Computed values

When CoRuSb₆ (C2/m) is calculated with DFT-r2SCAN, the number of electrons in occupied 3d states per Co atom is 8.1, the Co 3d-band center vs. EF (occupied states) is -1.33 eV, the number of electrons in occupied 4d states per Ru atom is 7.7, the Ru 4d-band center vs. EF (occupied states) is -1.80 eV, the number of electrons in occupied 5s states per Sb atom is 1.7 and the Sb 5s-band center vs. EF (occupied states) is -8.96 eV.

When NaV₂AsO₈ (C2/m) is calculated with DFT-r2SCAN, the number of electrons in occupied 3d states per V atom is 2.9, the band center ε_3d − E_VBM of occupied V states is -3.13 eV, the number of electrons in occupied 4s states per As atom is 0.6, the band center ε_4s − E_VBM of occupied As states is -9.45 eV, the number of electrons in occupied 4p states per As atom is 1.1 and the band center ε_4p − E_VBM of occupied As states is -5.85 eV.

When PtCuZn (P3m1) is calculated with DFT-r2SCAN, the number of electrons in occupied 5d states per Pt atom is 9.3, the Pt 5d-band center vs. EF (occupied states) is -3.31 eV, the number of electrons in occupied 3d states per Cu atom is 9.8, the Cu 3d-band center vs. EF (occupied states) is -2.75 eV, the number of electrons in occupied 3d states per Zn atom is 10 and the Zn 3d-band center vs. EF (occupied states) is -7.52 eV.

When Ba₁₂Ag₆In (Im-3) is calculated with DFT-r2SCAN, the number of electrons in occupied 5p states per Ba atom is 6.0, the Ba 5p-band center vs. EF (occupied states) is -14.52 eV, the number of electrons in occupied 4d states per Ag atom is 9.9, the Ag 4d-band center vs. EF (occupied states) is -5.00 eV, the number of electrons in occupied 5s states per In atom is 1.7 and the In 5s-band center vs. EF (occupied states) is -4.64 eV.

We ran r2SCAN+U on BaCu(SeO₃)₂ (Pmn2₁) and found that its number of electrons in occupied 2p states per O atom is 5.0 and its band center ε_2p − E_VBM of occupied O states is -2.82 eV.

When Zr₄ZnAs (P4/mcc) is calculated with DFT-r2SCAN, the number of electrons in occupied 4p states per As atom is 3.6 and the As 4p-band center vs. EF (occupied states) is -4.12 eV.

We ran DFT-r2SCAN on La₂PtCu₃Sn₄ (P-4m2) and found that its number of electrons in occupied 5d states per La atom is 2.2, its La 5d-band center vs. EF (occupied states) is -2.33 eV, its number of electrons in occupied 4f states per La atom is 0.2, its La 4f-band center vs. EF (occupied states) is -1.68 eV, its number of electrons in occupied 5d states per Pt atom is 9.1 and its Pt 5d-band center vs. EF (occupied states) is -3.39 eV.

When Hf₂ZrPd₄P₄ (Pm) is calculated with DFT-r2SCAN, the number of electrons in occupied 3p states per P atom is 3.8 and the P 3p-band center vs. EF (occupied states) is -4.38 eV.

When LaCuGe₃ (Cmmm) is calculated with DFT-r2SCAN, the number of electrons in occupied 4s states per Ge atom is 1.4, the Ge 4s-band center vs. EF (occupied states) is -8.88 eV, the number of electrons in occupied 4p states per Ge atom is 2.7 and the Ge 4p-band center vs. EF (occupied states) is -3.35 eV.

When Ca₂Bi₂O₂S₃ (C2/m) is calculated with DFT-r2SCAN, the number of electrons in occupied 6s states per Bi atom is 1.8, the band center ε_6s − E_VBM of occupied Bi states is -9.51 eV, the number of electrons in occupied 6p states per Bi atom is 1.7, the band center ε_6p − E_VBM of occupied Bi states is -3.76 eV, the number of electrons in occupied 2p states per O atom is 5.2 and the band center ε_2p − E_VBM of occupied O states is -2.95 eV.

We ran DFT-r2SCAN on Na2BeCl4 (Pnma) and found that its number of electrons in occupied 3p states per Cl atom is 5.5 and its band center ε_3p − E_VBM of occupied Cl states is -1.10 eV.

When Nb9Mo7 (Pm-3m) is calculated with DFT-r2SCAN, the number of electrons in occupied 4d states per Nb atom is 4.2, the Nb 4d-band center vs. EF (occupied states) is -1.99 eV, the number of electrons in occupied 4d states per Mo atom is 5.3 and the Mo 4d-band center vs. EF (occupied states) is -1.95 eV.